DFT results

Q: What does PBE+D3 give for MgZn5Al4N8 [C2] (remark: doubtful: it includes the strain energy of another functional's geometry)?
A: The enthalpy of mixing ΔH_mix from the C2/c end members Mg₃Al₂N₄ and Zn₃Al₂N₄ is 18.97 meV per atom.